Q: What does HSE06@PBE give for a sheet of BiSbIBr5 (+0.75% biaxial strain in its plane)?
A: The calculated direct gap Eg,dir is 3.268 eV.

Q: What does LAK give for RbAu2Br3 [Cmcm] (remark: doubtful: it includes the strain energy of another functional's geometry)?
A: The E_f is -0.9 eV atom⁻¹.

Task: estimate the non-SCC DFTB (tight binding) result for silicon(IV) oxide [No. 46] (+2% uniaxial strain along [100]).
Answer: strain-induced change in total energy 0.852 meV per atom and uniaxial normal stress (compression negative) 0.882 GPa

Q: What does DFT (LDA) give for Ga3P2As [No. 156] (+1.5% uniaxial strain along [0001])?
A: The mean transverse strain ε_trans is -0.269 %.